Computed values

| crystal | case | theory | remark | calculated band gap (counting any defect levels) [eV] |
|---|---|---|---|---|
| wurtzite AlN doped with La (8.33% of all cation sites), with the dopants filling adjacent c-planes in sequence | relaxed lattice, Al44La4N48 simulation cell | HSE | this method missed its lab check | 3.56 |